Simulation summary

At the LAK on r²SCAN geometries level, AlAs (F-43m) with Si on 6.25% of the As sites (1.4×10²¹ cm⁻³) (periodic array of neutral dopants, at the undoped r2SCAN lattice, no spin-orbit coupling) (remark: not checked against measurements) shows a shift on doping of the lowest level into which the conduction band edge splits of 0.043 eV, a spectral weight of the lowest level into which the conduction band edge splits of 67 %, a shift on doping of the second-lowest level into which the conduction band edge splits of 0.137 eV and a spectral weight of the second-lowest level into which the conduction band edge splits of 33 %.
At the LAK on r²SCAN geometries level, cubic BN (F-43m) with O on 1.56% of the N sites (1.3×10²¹ cm⁻³) (periodic array of neutral dopants, at the undoped r2SCAN lattice, no spin-orbit coupling) (remark: not checked against measurements) shows a shift on doping of the lowest level into which the conduction band edge splits of -0.452 eV, a spectral weight of the lowest level into which the conduction band edge splits of 30 %, a shift on doping of the second-lowest level into which the conduction band edge splits of 0.042 eV and a spectral weight of the second-lowest level into which the conduction band edge splits of 67 %.
At the HSE06 on r²SCAN+rVV10 geometries level, P-3m1 HfS₂ doped with 1.7×10^21 cm^-3 Re on Hf sites (11.1% substitution) (bulk layered structure, periodically repeated neutral impurities, r2SCAN+rVV10 lattice of the pure host, spin-orbit coupling not included) (remark: not checked against measurements) shows a shift on doping of the lowest level into which the conduction band edge splits (majority spin) of -2.451 eV, a spectral weight of the lowest level into which the conduction band edge splits (majority spin) of 16 %, a shift on doping of the second-lowest level into which the conduction band edge splits (majority spin) of 0.210 eV and a spectral weight of the second-lowest level into which the conduction band edge splits (majority spin) of 76 %.
At the TASK on r²SCAN geometries level, ZnSe (F-43m) with In on 3.12% of the Zn sites (6.9×10²⁰ cm⁻³) (periodic array of neutral dopants, at the undoped r2SCAN lattice, no spin-orbit coupling) (remark: not checked against measurements; its carriers are neither clearly free nor bound; the conduction band edge is ill-defined) shows a shift on doping of the lowest level into which the conduction band edge splits (majority spin) of -0.546 eV, a spectral weight of the lowest level into which the conduction band edge splits (majority spin) of 44 %, a shift on doping of the second-lowest level into which the conduction band edge splits (majority spin) of 0.219 eV and a spectral weight of the second-lowest level into which the conduction band edge splits (majority spin) of 54 %.
According to LAK on r²SCAN geometries, GaSb (F-43m) with N on 3.12% of the Sb sites (5.5×10²⁰ cm⁻³) (periodic array of neutral dopants, at the undoped r2SCAN+rVV10 lattice, no spin-orbit coupling) (remark: not checked against measurements; the doped cell is a semimetal; the conduction band edge is ill-defined) has a shift on doping of the lowest level into which the conduction band edge splits of -0.901 eV, a spectral weight of the lowest level into which the conduction band edge splits of 36 %, a shift on doping of the second-lowest level into which the conduction band edge splits of 0.122 eV, a spectral weight of the second-lowest level into which the conduction band edge splits of 47 %, a shift on doping of the third-lowest level into which the conduction band edge splits of 1.282 eV and a spectral weight of the third-lowest level into which the conduction band edge splits of 7 %.